Crystal & System & Theory & Remark & Result \\
\hline
amorphous GaZnO_x (Ga/Zn = 2/1) & O atom (bonded to 3 Ga; 2.88 Å from the defect) at an O vacancy holding two H (charge 0; as two H on metals; the missing O was bonded to 2 Ga and 1 Zn; nearest metals Ga at 1.7 Å, Zn at 1.8 Å, Ga at 2.1 Å, Ga at 3.0 Å and Ga at 3.3 Å) & HSE06 on r²SCAN geometries & such values missed their lab check; a learned potential made the glass & ¹⁷O NMR quadrupolar coupling parameter C_Q 4.32 MHz \\
amorphous oxide with a metal composition of In:Ga:Zn = 2:1:3 & O atom (neighbours Ga at 1.85 Å (which has 4 O), In at 2.03 Å (4 O), In at 2.18 Å (5 O); 2.21 Å from the defect) at an O vacancy (charge +2; the missing O was bonded to 3 In and 1 Ga; nearest metals In at 2.2 Å, In at 2.3 Å, In at 2.5 Å, Ga at 2.6 Å and Ga at 3.1 Å) & HSE06 on r²SCAN geometries & such values missed their lab check; a learned potential made the glass & ¹⁷O NMR quadrupolar coupling parameter C_Q 6.43 MHz; ηQ 0.38 \\